formula & symmetry & method & computed lowest direct bandgap [eV] \\
\hline
PbAl2HfO6 & P-3m1 & HSE & 2.838 \\